r2SCAN+rVV10 predicts that a P4mm PbZr0.5Ti0.5O3(001) slab between two LaO-terminated LaNiO3(001) electrodes held at the same potential (17 cation planes thick, ending in (Zr,Ti)O2, ordered alloy, cubic perovskite LaNiO3 strained to fit the film, abrupt single-domain model, at the interface that the polarization points away from) (remark: not checked against measurements; the electrode is strained by up to 5.1%) has a N_contacts/A for O(film)–La(electrode) of 25.2 per nm², a minimum d(O–La) across the interface (film O, electrode La) of 2.65 Å, a mean interfacial bond length between film O and electrode La of 2.65 Å, a N_contacts/A for Zr(film)–La(electrode) of 12.6 per nm², a minimum d(Zr–La) across the interface (film Zr, electrode La) of 3.49 Å and a mean interfacial bond length between film Zr and electrode La of 3.49 Å.